Calculated properties

According to optPBE-vdW, SnZrO4 (C2/m, #12) has an alloy formation enthalpy from the C2/m parent compounds SnO2 and ZrO2 of -16.33 meV atom⁻¹. According to optPBE-vdW, Sn3ZrO8 (Cm, #8) has an alloy formation enthalpy from the C2/m parent compounds SnO2 and ZrO2 of -3.621 meV atom⁻¹.